{"compound": "Ti3Mn2Fe", "space_group": "P4/mmm", "system": "+1.5% biaxial strain in the (001) plane", "method": "GGA-PBEsol", "strain normal to the (001) plane [%]": -0.921}